DFT results

When Zr3Co (space group Pnma) is calculated with DFT-PBEsol, the formation energy is -0.2 eV per atom.

We ran DFT-r2SCAN on TiVB₄ (space group Pmmm) (nonmagnetic calculation) and found that its formation energy is -0.9 eV per atom.

When Tl₂Pb₃Se₄ (space group P-3m1) is calculated with r²SCAN+rVV10, the formation energy is -0.6 eV per atom.

We ran r²SCAN+rVV10 on mercury(II) selenide (HgSe) (space group I4/m) and found that its formation energy is -0.2 eV per atom. In experiments on HgSe (α, F-43m), the formation enthalpy is -60 kJ/mol (298.15 K, third-law evaluation, gas flow vapour pressure).

We ran PBE0 on lithium aluminium sulfate (LiAl(SO₄)₂) (space group Cm) and found that its formation energy is -1.9 eV per atom.

When NpAsTe (space group P2₁/m) is calculated with DFT-r2SCAN, the formation energy is -1.2 eV per atom.

We ran r²SCAN+rVV10 on CuAlP₂Se₆ (space group P-31c) and found that its formation energy is -0.4 eV per atom.

We ran DFT-PBE on YbSO₄ (space group P6₄22) and found that its formation energy is -2.1 eV per atom.